Computed values

r2SCAN gives monoclinic Cu₂ZnF₈ (No. 14) (at 300 K) a κ_L ∥ a (within one 100 nm grain) of 1.9 W/mK, a phonon thermal conductivity in the b direction inside one 100 nm grain of 0.95 W/mK and a phonon thermal conductivity in the c direction inside one 100 nm grain of 1.7 W/mK.